Calculated properties

1. Zn2SeTe (Pmm2), Cl substituting for Se (site 2 of 2), 1 in 6: r2SCAN substitution energy 1.39 eV
2. Hf4CN2 (#119), Cl_N (site 1 of 2), substitution level 1/10: MACE-MPA-0 (machine-learned potential) substitution energy 3.69 eV
3. TiW2 (Fd-3m), V substituting for Ti, 1 in 8: r2SCAN cell length a 7.436 angstrom, doped-site bond distance d_avg, averaged over the 16 nearest neighbours 3.112 angstrom, relative change in volume per atom -0.497 %
4. Cr8N (P42/mnm), neutral Cr vacancy (14-fold site), 36-atom cell: PBEsol (remark: doubtful) spin polarisation in the vicinity of the Fermi level 3.60 %, total magnetic moment per cell 1.861 μ_B, maximum spin magnetic moment on a single atom 0.783 μ_B